Calculated properties

1. amorphous In-Ga-Zn-O (In:Ga:Zn = 3:2:1), O atom (bonded to 2 In and 1 Ga; 2.59 Å from the defect) at an O vacancy holding one H (charge +1; as H on metal; the missing O was bonded to 1 In, 2 Ga and 1 Zn; nearest metals Ga at 1.9 Å, In at 2.4 Å, Zn at 2.5 Å, Ga at 2.6 Å and Ga at 3.5 Å): LAK on r2SCAN geometries (remark: such values missed their lab check; a learned potential made the glass; the sign means little, as η is near 1) ¹⁷O quadrupolar coupling constant C_Q 5.06 MHz
2. P42/nmc tetragonal HfO2 containing 12.5% yttrium and 6.25% tungsten on the metal sites, stress-free, one quasi-random Hf26Y4W2O64 cell: HSE06 (remark: not checked against measurements; the tetragonal cell is distorted, and is tetragonal only on average) calculated bandgap energy (counting any defect levels) 4.58 eV
3. reaction Ru(PhEt)(chd)* → Ru(chd)* + PhEt* on Ru(0001) precovered with 7.5 O per nm², 1.59 nm² cell, PhEt: ethylbenzene, chd: 1,3-cyclohexadiene: rev-vdW-DF2 (remark: this method missed its lab check on clean surfaces' barriers) activation barrier relative to the adsorbed reactant 1.65 eV
4. monoclinic ZrO2 (P21/c) alloyed with Sr and W at 6.25% and 6.25% of the metal sites, respectively, stress-free, one quasi-random Zr28Sr2W2O64 cell: r2SCAN average low-frequency dielectric constant at constant strain 22.7, smallest principal static relative permittivity, strain-clamped 18.1, intermediate principal component of the static permittivity tensor (clamped) 23.9, ε_max^S (static, largest principal value) 26.1
5. interstitial H in amorphous In-Ga-Sn-Zn oxide (In:Ga:Sn:Zn = 2:1:1:2), 145-atom sample no. 2, Fermi level at the conduction band minimum, against ½H2: r2SCAN (remark: a learned potential made the glass; the activation energy is too high, to judge by measurements on In-Ga-Zn oxides) E_form,min + E_mig (long-range), charge +1 0.02 eV
6. monolayer of MoS2, then modified (S replaced by 2 O: 5.7 per nm²), recoil ejection of SO3 from the surface, kick along the outward normal to the group SO3 as a whole with ligands that it shared with its neighbours, which has 1 S-O and 1 O-Mo bonds to the surface and whose S lies 0.71 Å below the highest atom, 1.40 nm² cell at 0 K: r2SCAN molecular dynamics (remark: not checked against measurements; may be off, as the trajectory didn't conserve energy well) est. post-escape outward K.E. of SO3 (recoil energy 2.007 eV) 0.20 eV
7. the gas-phase ligand exchange Ti(CH3)2Cl2 + Al(CH3)3 → Ti(CH3)3Cl + Al(CH3)2Cl: CCSD(T)//ωB97X-D3(BJ) (remark: not checked against measurements) molar reaction enthalpy ΔrH at T = 298 K 21.9 kJ mol⁻¹
8. clean Mo(110) surface, band of the scissor of NH2 bonded to two Mo (2 modes per cell) at the reacting site after the step N2H4 → NH2* + NH2* (N2H4 dissociates at its N-N bond), 1.1 nm² cell: PBEsol (remark: such values missed their lab check in r2SCAN+rVV10; the product may have lower forms) intensity-weighted mean harmonic frequency 1455 cm-1
9. initially bare ZrN(100), after adsorbing 4.8 F per nm², removal of one surface atom as ZrF4(g), 0.84 nm² cell: RPBE//r2SCAN+rVV10 (remark: not checked against measurements; an upper bound) energy cost of removal at the easiest site found, with any ligands abstracted from the surface 3.86 eV
10. orthorhombic HfO2 in Pca21, W on the Hf site, charge -3, spin 1/2, about C1 symmetry, nucleus: Hf with 7 O at 2.04 to 2.51 Å, 2.94 Å from the atom with the most spin: DD-PBE0 on HSE06 geometries (remark: hardly checked against measurements for such a metal; the electron may be partly the host's own; the isotropic part lacks core polarization) isotropic hyperfine coupling constant of ¹⁷⁷Hf -11.8 MHz, dipolar ¹⁷⁷Hf hyperfine coupling constant T (A∥ = a_iso + 2T) 0.78 MHz
11. CH3OH* → CH2OH* + H* on Al/Cu-terminated θ-CuAl2(101): rev-vdW-DF2 (remark: not checked against measurements) reaction energy with each species adsorbed separately 0.32 eV
12. interstitial H near Si3N4-covered polar faces of GaN, 2.7 Å into the amorphous Si3N4 from interface 1, the Ga face, (0001), of GaN against Si3N4, bonded to 1 N at charge +2, bonded to 1 Si at charge -1, Fermi level at the VBM of GaN, against H2 molecules: HISS (remark: one site in one model; the defect moves or rebonds away from this site; not checked against measurements) E^f (q = +2) -3.29 eV, E^f (q = +1) -2.96 eV